Calculated properties

amorphous In-Ga-Zn oxide (In:Ga:Zn = 2:3:1), In atom (bonded to 5 O; 2.74 Å from the defect) at an O vacancy holding two H (charge +2; as one H on metal and a hydroxyl; the missing O was bonded to 2 In and 2 Ga; nearest metals Ga at 1.9 Å, Ga at 2.4 Å, In at 2.5 Å, In at 3.0 Å and In at 3.4 Å) | HSE06 on r2SCAN geometries (remark: such values missed their lab check, which had only other elements; a learned potential made the glass) | quadrupole coupling C_Q of ¹¹⁵In: 239 MHz
tetragonal (P42/nmc) Hf0.5Zr0.5O2 with N on 3.12% and F on 3.12% of the anion sites, stress-free, one quasi-random Hf16Zr16O60N2F2 cell | PBEsol (remark: not checked against measurements; the tetragonal cell is distorted, and is tetragonal only on average) | shortest edge of the pseudocubic cell: 5.072 Å | middle edge of the pseudocubic cell: 5.086 Å | longest edge of the pseudocubic cell: 5.193 Å